r2SCAN meta-GGA gives WMoSiN in Pmm2 an electronic density of states near the Fermi level (within about 0.2 eV) of 0.415 states/eV per atom and a ⟨vF⟩ of 3.729 10⁵ m/s.